Computed values

We ran MACE-MPA-0 (machine-learned potential) on TiZr2NbO8 [C222, orthorhombic] and found that its formation energy is -3.18 eV per atom.

When gallium bismuthide (GaBi) [P6_3/mmc, hexagonal] is calculated with PBE, the volumetric mass density is 8.573 g cm⁻³, the average nearest-neighbor distance is 3.015 angstrom, the lattice constant a is 4.036 angstrom, the lattice parameter c is 7.653 angstrom and the shortest interatomic distance involving Bi is 3.015 angstrom.

We ran LDA on GeCr2SiTe6 [R3, rhombohedral] and found that its formation energy is -0.09 eV per atom.

When ScZnGaO4 [R3m] is calculated with LDA, the effective mass of electrons is 0.35 m0.

We ran PBE on Pb2Cs2Cl3Br3 [P-4m2, tetragonal] and found that its formation energy is -1.47 eV per atom.

When rubidium tetrachlorocuprate (Rb2CuCl4) [Cmce, orthorhombic] ((001)-plane biaxial strain: -1%) is calculated with PBEsol, the maximum spin magnetic moment on a single atom is 0.475 Bohr magnetons, the strain-induced change in total energy is 0.863 meV/atom and the average in-plane stress (tensile positive) is -0.435 GPa.

When TiZrSrBaO6 [F-43m, cubic] ((001)-plane biaxial strain: +2%) is calculated with PBE, the volume per atom is 14.0 Å3/atom.

When a 2D form of niobium ditelluride (NbTe2) is calculated with PBE+SOC, the N(E) within ~0.2 eV of EF is 0.764 states/eV per atom.

We ran r2SCAN on TiHf2O6 [Immm, orthorhombic] (remark: doubtful) and found that its effective mass of electrons is 2.81 m0.

We ran PBEsol on Al2In3As5 [Imm2, orthorhombic] and found that its effective mass of electrons is 0.04 m0.

We ran PBE on InScN2 [C2/m, monoclinic] (uniaxial strain ∥ [001]: +1.6%) (remark: doubtful: the differences between the cells may be largely numerical noise or rounding) and found that its directional harmonic mean hole mass ⟨1/mh*⟩⁻¹ is 0.533 m0.

We ran GFN1-xTB (tight binding) on Al4P2AsSb [P-42m] and found that its volume per atom is 22.2 Å3/atom.

When 1T-NiTe2 [P-3m1] is calculated with rev-vdW-DF2, the product of resistivity and electron mean free path in the ab plane is 12.60 10⁻¹⁶ Ω m².

When SnSi3 [R3m, rhombohedral] (uniaxial strain ∥ [0001]: +3%) is calculated with PBEsol, the lattice constant a is 4.009 angstrom, the lattice parameter c is 20.45 angstrom, the volumetric mass density is 3.552 g cm⁻³, the average nearest-neighbor distance is 2.431 angstrom, the shortest bond length from Si to its first coordination sphere is 2.377 angstrom and the maximum distance from Si to its first-shell neighbors is 2.644 angstrom.

When Ga8Te3Se3S2 [P3m1] is calculated with r²SCAN+D4, the calculated bandgap is 0.45 eV.

When NbNi3Li2O8 [P6_3mc, hexagonal] ((0001)-plane biaxial strain: -1.5%) is calculated with SevenNet-l3i5 (machine-learned potential), the volume per atom is 10.2 Å3/atom.

We ran LDA on ZrSi5C4Ge2 [R3, rhombohedral] and found that its effective mass of electrons is 0.67 m0.

We ran LAK on BiRbK2Cl6 [Fm-3m, cubic] and found that its volume per atom is 37.9 Å3/atom.

We ran PBE on PdNi2 [P-3m1] (+2% uniaxial strain along [0001]) and found that its N(E) within ~0.2 eV of EF is 1.657 states/eV per atom, its average Fermi velocity is 2.582 10⁵ m/s, its DOS spin polarization near EF is -76.40 % and its maximum spin magnetic moment on a single atom is 0.730 Bohr magnetons.

We ran rigid-ion Morse (force field) on Li8TiO6 [P63cm] and found that its volume per atom is 9.8 Å3/atom.

When a 2D form of Pb4AgO4Cl (biaxially strained in plane by -0.5%) is calculated with PBE, the strain-induced change in total energy is 0.295 meV/atom and the average in-plane stress σ2D (+ tensile, − compressive) is -0.206 N/m.

We ran PET-MAD-S 1.6 (machine-learned potential) on HfScN2F [P-6m2, hexagonal] and found that its formation energy is -1.92 eV per atom.

We ran r2SCAN on AlInN2 [I-42d, tetragonal] and found that its volume per atom is 12.7 Å3/atom.

We ran LDA on RuPt2CoSi4 [Pm, monoclinic] and found that its magnetic moment per atom is 0.00 μ_B/atom.